First-principles data

Compound	Symmetry	System	Method	Result	observed
Hf3VSi4Ge4	C222	-	PBEsol	atomic volume 15.7 A^3/atom	-
tetragonal Li4NF	I41/a	(0 0 1) slab, 7.4 Å thick film	PBEsol	electron affinity 1.53 eV	-
fcc ruthenium	-	(0 0 1) slab, 16.9 Å thick film	PBEsol	WF 5.00 eV	Ru (P63/mmc): work function 5.52 eV ((001) face, macroscopic work function)
NiPt3Si4	Pm	As substituting for Si (next to 1 Ni, 5 Pt and 2 Si), 25% As	r2SCAN	D(E) averaged from about 0.4 eV below to about 0.4 eV above EF 0.313 states/eV per atom	-